First-principles data

## initially bare InP(110), after adsorbing 10.9 F per nm², reaction F(g) → F(surface), 1.47 nm² cell
rev-vdW-DF2//r²SCAN+rVV10 results
remark: r2SCAN+rVV10 missed its lab check on metals; a rebuilt layer, which a real surface needn't reach
mean reaction energy (from zero up to this coverage): -4.46 eV

## Σ65 (740)[001] symmetric tilt grain boundary in fcc Rh
r²SCAN + Landauer transport results
remark: this method missed its lab check; may not be converged
specific resistance: 0.364 fΩ m²
mean electron reflection probability: 46.1 %
Landauer conductance per area: 1.268 ×10¹⁵ S/m²